Q: What does HSE give for MgTaCo2 (No. 123) (+1.6% isotropic strain within the (001) plane) (remark: doubtful)?
A: The atomic volume is 15 Å³/atom.

Q: What does DFT-LDA give for Zr4RhCu (Cmmm)?
A: The DOS near E_F (about ±0.2 eV) is 0.589 states/eV per atom.

Task: estimate the DFT-LDA result for Cr2InB (No. 194) (remark: doubtful).
Answer: atomic volume 12 Å³/atom

Task: estimate the HSE result for Ba2AuCu (Fm-3m).
Answer: calculated E_g 0.0 eV

Q: What does SevenNet-l3i5 (machine-learned potential) give for Y2Se2Te (No. 71)?
A: The atomic volume is 33 Å³/atom.

Q: What does GGA-PBEsol give for LaAuMn2 (No. 160) (remark: not the ground state; without LO-TO splitting)?
A: The maximum zone-center phonon frequency (no LO-TO splitting) is 230 cm^-1.

Task: estimate the GGA-PBEsol result for In2Ga4PAs5 (No. 25).
Answer: calculated E_g 0.2 eV

Task: estimate the MS2 result for SnGe4 (No. 160).
Answer: ΔE_f 0.0 eV per atom

Q: What does GGA-PBEsol give for Sr2SeH2 (No. 164)?
A: The elastic-constant Debye temperature T_D is 305.7 K.

Task: estimate the r²SCAN result for LaMnFeSi2 (No. 119).
Answer: lattice constant a 4.114 Å, c-axis length 10.60 Å, density ρ 5.662 g/cc and average nearest-neighbor distance 2.620 Å

Task: estimate the GGA-PBEsol result for InAlO3 (No. 221) (remark: without LO-TO splitting).
Answer: maximum zone-center phonon frequency (no LO-TO splitting) 794 cm^-1

Q: What does r²SCAN give for Pt2Cu5Ni (I4/mmm) (-1% biaxial strain in the (100) plane)?
A: The c-axis length is 7.292 Å, the density ρ is 12.99 g/cc, the average nearest-neighbor distance is 2.566 Å, the shortest Cu–X distance (X in the first shell) is 2.566 Å, the longest Cu–neighbour distance in the first coordination sphere is 2.618 Å and the (100) out-of-plane strain is 1.028 %.